Calculated properties

At the rev-vdW-DF2 level, a 4-layer stack of H-MoTe2 in AbA BcB CaC AbA stacking (stacking listed bottom to top, anions in uppercase) (remark: not checked against measurements; sensitive to the choice of valence shells) shows an interlayer binding energy Eb per interface of 22.79 meV Å⁻².

According to harmonic transition-state theory on optB88-vdW//rev-vdW-DF2, the reaction Ir(C2H4)2(Cp)* → Ir(C2H4)(Cp)* + C2H4* on Ir(111) (remark: the same calculation in rev-vdW-DF2 missed its lab check on barriers; an adsorbate's ring lies on the surface, and has nearly left its metal; only an estimate, as no saddle converged) has a log10(k_rev/s⁻¹) at 300 °C, per site at unit coverages of -15.7.